Calculated properties

G0W0 with the Wannier-Mott model (from r2SCAN) predicts that tetragonal GaMg2AgS4 [I-42m, no. 121] (remark: with the binding by the Wannier-Mott model) has a lowest zero-momentum exciton energy E_X (G0W0/BSE) of 3.69 eV.
r2SCAN meta-GGA gives tetragonal Al8Fe4Lu [I4/mmm, no. 139] a G-modulus of 91 GPa and a Young's modulus E of 218 GPa.